First-principles data

HISS run on La2WMoC3 (Cm), (010) surface, 3.4 Å film finished: workfunction = 1.98 eV